{"formula": "monoclinic Na2YScSe2S2", "sg": "P2/m, No. 10", "xc": "hybrid DFT (HSE06)", "remark": "doubtful", "electron effective mass [m_e]": 0.58}
{"formula": "tetragonal CaAgGaAl2", "sg": "I4mm, No. 107", "xc": "DFT (r2SCAN)", "mass density [g/cm3]": 4.522, "average nearest-neighbour interatomic distance [Å]": 2.716, "unit-cell edge length a [Å]": 4.139, "unit-cell edge length c [Å]": 11.64, "mean Ag-site bond distance (CN = 5) [Å]": 2.624}
{"formula": "monoclinic HfZrSe2Te2", "sg": "Cm, No. 8", "case": "+3% biaxial strain in the (100) plane, other dimensions held", "xc": "rVV10", "lowest zone-center optical phonon frequency (negative if imaginary) [cm^-1]": 50.85}
{"formula": "CaGeSeO6", "sg": "P312", "xc": "HISS+SOC", "calculated bandgap [eV]": 6.44}